DFT results

titanium cobalt silicide (TiCoSi) (#189) was studied in PBEsol+DMFT, where its long-time d-shell moment in the paramagnet (maximum over sites) equals 0.178 μ_B, its max. instantaneous d moment equals 1.609 μ_B and its mass enhancement factor equals 1.292. Within PBEsol+DMFT, titanium vanadium antimonide (TiV$_2$Sb) (#131) is found to have a long-time d-shell moment in the paramagnet (maximum over sites) of 0.419 μ_B, a max. instantaneous d moment of 1.978 μ_B and a mass enhancement factor of 1.370. Within PBEsol+DMFT, copper iron iodide (Cu$_2$FeI$_4$) (#121) is found to have a long-time d-shell moment in the paramagnet (maximum over sites) of 3.863 μ_B and a max. instantaneous d moment of 3.885 μ_B. Within PBEsol+DMFT, Ti2WIn (P4/mmm) is found to have a long-time d-shell moment in the paramagnet (maximum over sites) of 0.092 μ_B, a max. instantaneous d moment of 1.613 μ_B and a mass enhancement factor of 1.112. Within PBEsol+DMFT, BaNbP2O8 (C2/m) (+0.75% uniaxial strain along [100]) is found to have a long-time d-shell moment in the paramagnet (maximum over sites) of 0.934 μ_B and a max. instantaneous d moment of 1.488 μ_B. Ti$_6$HfAl intermetallic (#187) ((0001) in-plane biaxial strain of +1%) was studied in PBEsol+DMFT, where its long-time d-shell moment in the paramagnet (maximum over sites) equals 0.186 μ_B, its max. instantaneous d moment equals 1.673 μ_B and its mass enhancement factor equals 1.203. VP (P-6m2) was studied in PBEsol+DMFT, where its long-time d-shell moment in the paramagnet (maximum over sites) equals 0.075 μ_B, its max. instantaneous d moment equals 1.836 μ_B and its mass enhancement factor equals 1.230. Within PBEsol+DMFT, CdMnSn (P4/nmm) (remark: not the ground state) is found to have a long-time d-shell moment in the paramagnet (maximum over sites) of 3.424 μ_B and a max. instantaneous d moment of 3.579 μ_B.